Simulation summary

r2SCAN meta-GGA gives Sb replacing Ta (Sb_Ta) in TaSi2 [P6_222, hexagonal] (chemical potentials bounded by the elemental phases or spontaneous vacancy formation, competing compounds not considered) (remark: not checked against measurements) a defect formation energy of dissolved Sb, Ta-rich chemical potentials, bulk Sb reference of 6.49 eV and a defect formation energy of dissolved Sb, Si-rich chemical potentials, bulk Sb reference of 5.11 eV.

r2SCAN ΔSCF on HSE06 geometries gives a Ga atom (bonded to 3 As at 2.46 to 2.51 Å and 1 Ga at 2.49 Å; bonded to the added Ga; 6.5 Å into the Al0.25Ga0.75As from the interface) at Ga on As's site (charge -1; spin moment 1 μB; 4.9 Å into the Al0.25Ga0.75As from the interface) in a stack of pseudomorphic Al0.25Ga0.75As layer on a GaAs(001) substrate (remark: atoms' shifts narrowly missed their lab check; one small model of the interface; the alloy is an ordered stand-in; the mean of any spin-split line; not converged with the cell's size) a Ga 2p core-level shift relative to the same atom in the defect-free structure of -0.82 eV.

r2SCAN meta-GGA predicts that Pd replacing Zr (Pd_Zr) in zircon-type ZrSiO4 has a shortest Pd–O separation, defect charge -3 of 2.22 Å and a magnitude of the Pd displacement from its lattice site for defect charge -3 of 0.01 Å.

r2SCAN+rVV10 gives a bilayer of GaSe-type GaInSe2 (Se-In-Ga-Se from the bottom) on GaSe-type GaInSe2 (Se-Ga-In-Se from the bottom) sliding from AbbA BccB to AbbA CaaC stacking (bottom-up stacking notation, uppercase anions) (remark: not checked against measurements) an energy per unit length of a shear soliton (FK model) of 0.631 eV/nm, a tensile domain wall energy (Frenkel-Kontorova model) of 1.042 eV/nm and a domain wall width w_tensile (FK model) of 6.89 nm.

G0W0@ωB97X-D3(BJ)//ωB97X-D3(BJ) predicts that gaseous Co(CO)(NO)(thf) (name: carbonyl(nitrosyl)(tetrahydrofuran)cobalt) (remark: not checked against measurements; spin-contaminated) has a BE of occupied level 37 (levels counted from the highest, degeneracies grouped) of 34.2 eV.

RPBE on r2SCAN geometries predicts that Be migration by the vacancy mechanism in Nb [Im-3m] (on Nb's site, paired with a vacancy of Nb) (remark: not checked against measurements) has an Em (3D) of 0.89 eV, an energy of the highest solute–vacancy exchange transition state above the lowest-energy solute–vacancy pair of 0.89 eV and an Eb(solute–vacancy), with Eb > 0 for attraction of 0.39 eV.

r2SCAN ΔSCF gives As on Ga's site next to B on Ga's site in zinc-blende GaAs [F-43m] (charge 0, atom: As with 4 As at 2.53 to 2.67 Å, part of the defect) (remark: such values missed their lab check; one k-point can split like atoms by about 0.3 eV) an As 3d core-electron binding energy shift (ΔCEBE) relative to the pristine lattice of 0.82 eV, an As 3d initial-state CLS vs. defect-free bulk of 0.94 eV and a final-state relaxation contribution to the As 3d BE shift from the perfect-lattice value of -0.12 eV.

HISS gives Mg on Si's site in 3C-SiC [F-43m] (net spin 1 μB at charge -1 and 0 μB at charge -2) (remark: such values missed their lab check) a Franck–Condon shift dFC in charge state -1, from the geometry of charge state -2 of 0.48 eV, a Huang–Rhys factor S for relaxation in charge state -1 from the geometry of charge state -2 of 6.7, an effective harmonic phonon energy of the q = -1 potential energy curve in the -1/-2 configuration coordinate diagram of 66 meV, a Franck–Condon shift dFC in charge state -2, from the geometry of charge state -1 of 0.53 eV, a Huang–Rhys factor S for relaxation in charge state -2 from the geometry of charge state -1 of 7.0 and an effective harmonic phonon energy of the q = -2 potential energy curve in the -1/-2 configuration coordinate diagram of 72 meV.

r2SCAN meta-GGA gives a Si vacancy near the interface of nitrided SiO2 on the polar faces of 4H-SiC (0.6 Å into the 4H-SiC from interface 1, the Si face, (0001), of 4H-SiC against nitrided SiO2, at a site bonded to 3 C + 1 N) (remark: one site in one model; shallow levels aren't counted; the defect moves or rebonds away from this site; a broken-symmetry spin state) a q(EF = E_VBM), 4H-SiC of 2 e and a defect charge state with the Fermi level at the conduction band edge of 4H-SiC of -2 e.

r2SCAN meta-GGA predicts that an O atom (bonded to 3 Ga; 2.35 Å from the defect) at an O vacancy holding one H (charge -1; as H on metal; the missing O was bonded to 1 In and 2 Ga; nearest metals Ga at 1.7 Å, In at 1.8 Å, Ga at 2.2 Å, Ga at 3.2 Å and Ga at 3.3 Å) in amorphous In-Ga oxide (In:Ga = 1:5) (remark: such values missed their lab check; a learned potential made the glass; metals trap two of the electrons, and in HSE06 such forms are almost never as stable as charge +1) has an oxygen-17 quadrupolar coupling C_Q of 6.02 MHz and an EFG asymmetry parameter η of 0.20.

r2SCAN+rVV10 predicts that the band of the antisymmetric Ge-H stretch of GeH3 bonded to Ge (2 modes per cell) at the reacting site after the step Ge2H6(g) → Ge2H5* + H* (at the two atoms of one dimer (bare Si and bare Si)) on Si(001)-2×1 with adsorbed H on all spectator sites (supercell cross-section 2.4 nm²) (remark: the product may have lower forms) has a ⟨d⟩ of the stretching bonds of 1.528 Å and a Cartesian force constant of the bonded pair projected onto the bond axis of 15.8 eV/Å².

r2SCAN meta-GGA predicts that a Ga atom (bonded to 4 O; 3.66 Å from the defect) at an O vacancy (charge +2; the missing O was bonded to 2 Ga; nearest metals Ga at 2.5 Å, Ga at 2.9 Å, Ga at 3.2 Å, Ga at 3.4 Å and Ga at 3.6 Å) in amorphous Ga2O3 (remark: such values missed their lab check; a learned potential made the glass; includes a lasting rearrangement of the glass) has a ⁷¹Ga quadrupole coupling constant (C_Q) of 14.8 MHz and an EFG asymmetry parameter η of 0.82.

B3LYP-D4/C-PCM predicts that the aqueous oxidation of the Si-As bond of SiH2(OH)-AsH2 (a cluster model of arsenic-doped silicon) by H2O2 with HF (1 mol dm⁻³ preassociated etchant, 3 further water molecules treated explicitly, oxidation in more than one elementary step) (remark: this method missed its lab check) has a ΔG(lower → upper point) at T = 25 °C using the barrier-determining pair from ωB97M-V of 75.8 kJ mol⁻¹.

HSE06 hybrid DFT gives Sr replacing Zr (Sr_Zr) in tetragonal ZrO2 a magnitude of the Sr displacement from its lattice site for defect charge 0 of 0.06 Å.

TASK on r2SCAN geometries predicts that Zn-doped BAs (F-43m, 6.25% of B sites substituted, 2.3×10²¹ cm⁻³) (neutral dopants in a periodic supercell, undoped r2SCAN lattice parameters, without SOC) (remark: not checked against measurements; the Fermi level is uncertain) has an εv − εF of 0.589 eV and a depth of EF below the CB edge of 1.941 eV.

r2SCAN+rVV10 predicts that the band of the skeletal bend at C bonded to three C, Pt and Ru (mixed with the skeletal bend at CH bonded to two C and Pt; Ru-C stretch of CH2 bonded to C and Ru; the 3rd highest in wavenumber of 4 such; one mode per cell) at the reacting site after the step Pt(MeCp)Me3 → C9H15Pt* + H* (Pt(MeCp)Me3 dissociates at a C-H bond of the ring's methyl) on (2×2)-O/Ru(0001), 0.25 ML in hcp hollow sites (supercell cross-section 1.0 nm²) (remark: not checked against measurements; the product may have lower forms) has an infrared intensity per cell for polarization perpendicular to the surface of 3.7 km/mol.